Q: What does r2SCAN+rVV10 give for Bi6Ca2In (space group C2/m)?
A: The CIELAB lightness L* is 84, the CIELAB a* is 0.00, the b* is 2 and the chroma (C*_ab) is 2.

Task: estimate the r²SCAN result for Mg2Ni5Si4 (space group Fmmm).
Answer: unscreened Drude plasma energy 4.26 eV, lowest principal unscreened plasma frequency 2.80 eV, lowest plasmon energy ħω_pl 18.28 eV, −ε_1/ε_2 at 633 nm 0.16, solar absorptance α_s (opaque) 42 % and visible light transmission (VLT) through a 10 nm film 30 %

Q: What does r²SCAN give for In3Sb5O12 (space group I-43m)?
A: The occupation n_5p per Sb atom is 1.6, the antimony 5p band centre (filled states only, valence band top at zero) is -3.41 eV, the occupation n_2p per O atom is 5.0 and the oxygen 2p band centre (filled states only, valence band top at zero) is -3.09 eV.

Q: What does r2SCAN shifted to the HSE06 gap give for CaO4W (space group P2/c)?
A: The optical absorption edge at 1 μm⁻¹ (direct transitions only) is 5.14 eV, the calculated offset of the absorption onset above the band gap is 0.16 eV, the optical absorption edge at 10 μm⁻¹ (direct transitions only) is 5.33 eV, the α at 589 nm (direct transitions only) is 0.00 per μm and the ideal solar cell efficiency η (thickness L = 0.5 μm, direct absorption) is 0.0 %.

Q: What does r2SCAN+U give for CaMg30CoO32 (space group P4/mmm)?
A: The shortest Mg–O distance is 2.01 Å, the shortest Co–O distance is 2.12 Å and the shortest Ca–O distance is 2.22 Å.

Task: estimate the r²SCAN result for Sr5Ag2F12 (space group C2/m).
Answer: occupation n_4d per Ag atom 9.9, silver 4d band centre (filled states only, valence band top at zero) -1.02 eV, occupation n_2p per F atom 5.8 and fluorine 2p band centre (filled states only, valence band top at zero) -3.43 eV

Task: estimate the r²SCAN result for V5Mo4Cr (space group P4/mmm).
Answer: shortest V–Cr distance 2.60 Å and shortest V–Mo distance 2.64 Å

Q: What does HSE06 give for Li4O6TeZn (space group C2)?
A: The calculated band gap is 4.8 eV.

Task: estimate the r2SCAN+rVV10 result for HISeZr (space group R3m).
Answer: m* of holes parallel to the (001) plane 0.77 m₀ and hole effective mass along the c axis 1.8 m₀

Q: What does r²SCAN give for IrLa3Mg (space group P-1)?
A: The C11 is 57.3 GPa, the C12 is 22.6 GPa, the C13 is 26.8 GPa, the C22 is 56.3 GPa, the C23 is 18.0 GPa and the C33 is 49.8 GPa.

Task: estimate the r2SCAN+U result for YMnCrO6 (space group P-31c).
Answer: C11 310 GPa, C12 155 GPa, C13 113 GPa, C33 215 GPa, C44 71.5 GPa and C15 38.6 GPa

Q: What does r²SCAN give for Ca4N2Sn3Sr3 (space group Cmmm)?
A: The average Sr Bader charge is 1.32 e, the average Ca Bader charge is 1.35 e, the average Sn Bader charge is -1.76 e and the average N Bader charge is -2.04 e.